Simulation summary

Compound & Space group & Case & Functional & Average outward movement of the atoms coordinating the defect site [Å] & Largest atomic shift in the host crystal [Å] \\
\hline
CoTi$_4$Zn$_3$ & P4/mmm & neutral vacant cobalt site (VCo), 32-atom cell & r²SCAN & -0.049 & 0.051 \\